Ta2Al4C5 [R-3m]
functional: PBEsol+DMFT at 600 K with a fixed double counting, paramagnetic
paramagnetic DMFT band gap: 0.0 eV
DMFT mass enhancement: 1.04
Sommerfeld parameter γ per f.u. in dynamical mean-field theory (DMFT): 4.4 mJ/(mol K²)
instantaneous local moment from dynamical mean-field theory: 1.624 μB
DMFT persistent local moment: 0.04 μB

RbCaBr3 (rubidium calcium bromide) [Pnma]
functional: HSE06
calculated smallest direct gap: 5.57 eV

Ag5V12O32 [Cm]
functional: r²SCAN
atomic volume: 12.6 Å3/atom

Ba2Zr7O16 [R-3]
functional: r²SCAN
ρ: 5.89 g/cm³
formation energy ΔE_cp relative to the most competing phases: 34 meV per atom
E_coh: 7.22 eV per atom

Sc4AuCd3 [P4/mmm]
functional: r²SCAN
total magnetic moment per atom: 0.00 μ_B/atom

K3HSe2O8 (tripotassium hydrogen diselenate) [C2/c]
functional: r²SCAN
E_f: -1.38 eV per atom

CuZn2GaTe4 [I-4]
functional: HSE06+D3
total magnetic moment per atom: 0.00 μ_B/atom

TiMoB2 [Amm2]
functional: r²SCAN
rigidity modulus: 226.1 GPa
Young's modulus: 533 GPa

MnAl5(010) surface [C2/m]
functional: r²SCAN
E_surf: 1.08 J m⁻²

Hf4NiGa(100) surface [P4/mcc]
functional: r²SCAN
vacuum work function: 4.22 eV

Sc2GeTe4 [C2/m]
functional: r²SCAN
ρ: 5.33 g/cm³
formation energy ΔE_cp relative to the most competing phases: 49 meV per atom
E_coh: 4.00 eV per atom

CrIrO4 [Cmmm]
functional: PBEsol+DMFT at 600 K, paramagnetic
maximum DMFT instantaneous local moment √⟨m_z²⟩: 2.94 μB
largest long-lived local moment of the paramagnet along a single axis from dynamical mean-field theory: 2.69 μB
paramagnetic DMFT band gap: 0.0 eV

ThMoC2(102) surface [Pnma]
functional: r²SCAN
vacuum work function: 2.84 eV

NbV2C [Cmcm]
functional: r²SCAN
atomic volume: 11.9 Å3/atom

Hf5CuBi3 [P63/mcm]
functional: r²SCAN
total magnetic moment per atom: 0.00 μ_B/atom

Lu4CoGe8 [Pmm2], (102) surface, no spin
functional: r²SCAN
E_surf: 1.18 J m⁻²